Calculations on Fe_i in Si-I (charge 0, spin 1, about Td symmetry, nucleus: Si with 4 Si at 2.35 to 2.36 Å, 4.72 Å from the atom with the most spin, mean of 4 alike) with PBEsol on HSE06 geometries (remark: the isotropic part lacks core polarization) yield an isotropic ²⁹Si hyperfine coupling a of 1.08 MHz and an axial ²⁹Si hyperfine coupling b (A∥ = a + 2b) of -0.18 MHz.

With r2SCAN on HSE06 geometries, we obtain for the N_i–N_i pair in 4H-SiC (4H polytype, charge +1, spin 1/2, about C1 symmetry, nucleus: Si with 4 C at 1.85 to 1.90 Å, 2.77 Å from the atom with the most spin) (remark: this charge is never the stable one; the isotropic part lacks core polarization) an isotropic ²⁹Si hyperfine coupling a of -105 MHz and an axial ²⁹Si hyperfine coupling b (A∥ = a + 2b) of -13.7 MHz.

Calculations on C on N's site next to interstitial O in β-Si3N4 (space group P63/m) (charge 0, spin 1/2, on the N site with 3 Si at a mean 1.74 Å, about Cs symmetry, nucleus: Si with 4 N at 1.73 to 1.74 Å, 4.81 Å from the atom with the most spin, mean of 2 alike) with DD-PBE0 on HSE06 geometries (remark: the isotropic part lacks core polarization) yield an isotropic ²⁹Si hyperfine coupling a of -5.12 MHz and an axial ²⁹Si hyperfine coupling b (A∥ = a + 2b) of -0.59 MHz.

Calculations on V_Si in alpha-quartz SiO2 (charge -3, spin 1/2, about C1 symmetry, nucleus: Si with 4 O at 1.61 to 1.62 Å, part of the defect, 3.88 Å from the atom with the most spin) with PBEsol on HSE06 geometries (remark: HSE06, which gave the structure, may spread the hole too far; the isotropic part lacks core polarization) yield an isotropic ²⁹Si hyperfine coupling a of 0.04 MHz and an axial ²⁹Si hyperfine coupling b (A∥ = a + 2b) of -0.21 MHz.

Calculations on the Al_Si–V_N pair in Si2N2O (space group Cmc21, no. 36) (charge +1, spin 1/2, about C1 symmetry, nucleus: Si with 1 O at 1.62 Å and 3 N at 1.71 to 1.75 Å, 2.89 Å from the atom with the most spin) with PBEsol on HSE06 geometries (remark: this charge is never the stable one; not fully relaxed; the isotropic part lacks core polarization) yield an isotropic ²⁹Si hyperfine coupling a of -13.3 MHz and an axial ²⁹Si hyperfine coupling b (A∥ = a + 2b) of -1.28 MHz.